DFT results

Within DFT (r2SCAN), a K_Sr center in SrBiAs in C2/c (1/10 substitution) (remark: doubtful) is found to have a DOS near EF (about ±0.4 eV) of 0.322 states/eV per atom.
Within DFT (r2SCAN), the (110) surface of MgLa2Zn in Fm-3m (8.0 Å film) is found to have an E_vac − EF of 3.24 eV.
Within DFT (PBEsol), Na5H4F in C2/m is found to have an electron effective mass m* of 0.54 m_0.
A Zn_Cu center in CuHfP2 in P4/nmm (1/8 substitution) was studied in DFT (r2SCAN), where its DOS near EF (about ±0.4 eV) equals 0.272 states/eV per atom.
the Ir4Rh(10-11) surface in R-3m (thickness t = 4.7 Å) was studied in hybrid DFT (HSE06), where its E_vac − EF equals 5.36 eV.
A neutral Ni vacancy (site 1 of 2) in La4Ni3Sb8 in Fmm2 (30-atom cell, from the pure elements) was studied in MACE-MPA-0 (machine-learned potential), where its energy of formation equals 0.35 eV.
Within HISS, a sheet of InAlS3 in Cmc21 (3 layers) is found to have an IP of 7.97 eV.
CoAu3Ni3 in Imm2 was studied in DFT (PBEsol), where its magnetic moment per atom equals 0.44 Bohr magnetons per atom.
Within SevenNet-l3i5 (machine-learned potential), an In_Si center in Ge11Si in C2 (1/4 substitution) is found to have a substitution energy E_sub of 0.49 eV.
the Sc2CrF8(110) surface in C2/m (thickness t = 10.2 Å) was studied in HISS, where its calculated band gap equals 5.30 eV.
MgPb7Se8 in C2/m was studied in GFN1-xTB (tight binding), where its bulk modulus B equals 86 GPa.
Within hybrid DFT (HSE06), the Li3BrI2(010) surface in Imm2 (thickness t = 13.1 Å) is found to have a calculated band gap of 5.37 eV.
Sr6In2NF in Fm-3m was studied in hybrid DFT (HSE06) (remark: doubtful), where its DOS near EF (about ±0.4 eV) equals 0.522 states/eV per atom.
An In_Pd center (11-fold site) in Pd2Ge in P31m (1/18 substitution) was studied in DFT (r2SCAN), where its substitution energy E_sub equals 1.00 eV.
FeCoNi5Pt in Immm was studied in HISS (remark: doubtful: the cell isn't fully relaxed), where its magnetic moment per atom equals 1.25 Bohr magnetons per atom.
A Si_Ga center in TaPt9Ga2 in P4/mmm (1/8 substitution) was studied in hybrid DFT (HSE06), where its DOS near EF (about ±0.4 eV) equals 0.314 states/eV per atom.